DFT results

Heusler MnCo2Si (Fm-3m); PBEsol; density of states within about 0.2 eV of the Fermi level: 0.308 states/eV per atom; mean Fermi velocity: 5.046 10⁵ m/s; spin polarisation near the Fermi level: 97.83 %; shear modulus (Hill average): 119.4 GPa; Young's modulus (Hill average): 308.4 GPa; elastic constant C11: 349.6 GPa
ordered Si0.5Ge0.25Sn0.25 (Pmma), +1.6% [100] uniaxial strain; PW91; calculated band gap: 0.00 eV